Simulation summary

1. elementary step CCO* + * → CO* + C* on Ru(101̄5): harmonic transition-state theory on optB88-vdW//rev-vdW-DF2 (remark: the same calculation in rev-vdW-DF2 missed its lab check on barriers) log10 of the forward rate constant in s⁻¹ (200 °C) 8.5, log10 of the forward rate constant in s⁻¹ (300 °C) 9.5, log10 of the forward rate constant in s⁻¹ (400 °C) 10.2, log10 of the backward rate constant in s⁻¹ (300 °C, per site at unit coverages) 5.5
2. the reaction CCCCHO* + O* → CCCCO* + OH* on Mo(110): harmonic transition-state theory on r2SCAN+rVV10//rev-vdW-DF2 (remark: the same calculation in rev-vdW-DF2 missed its lab check on barriers) log10 of the forward rate constant in s⁻¹ (200 °C, per site at unit coverages) -7.5, log10 of the forward rate constant in s⁻¹ (300 °C, per site at unit coverages) -3.9, log10 of the forward rate constant in s⁻¹ (400 °C, per site at unit coverages) -1.3, log10 of the backward rate constant in s⁻¹ (300 °C, per site at unit coverages) 8.4